Simulation summary

[r²SCAN+rVV10] wz-CoO(0001) with 5.7 bridging OH nm⁻², as a model of the native oxide on cobalt, reaction MoO2Cl2 → MoO2Cl* + Cl* at a full inhibitor layer of 3-hexyne (bound by hexyne + H* → C6H11*; 2.8 per nm²), less one molecule per cell,, cell footprint 1.40 nm² (remark: a surface atom is drawn up, over an unknown barrier; the reference layer relaxed to a lower form): Bader charge on the reacting Co atom in the transition state = 1.34 e, Bader charge on the reacting O atom in the transition state = -1.21 e, Bader charge on the reacting Mo atom in the transition state = 2.62 e, Bader charge on the reacting Cl atom in the transition state = -0.67 e